Calculated properties

compound; symmetry; functional; result
Mg₂Re₂O₇; Fd-3m; DFT (PBEsol); formation energy -1.8 eV per atom
Cs2NaBiBr6; Fm-3m; DFT (PBE); calculated smallest direct gap 3.191 eV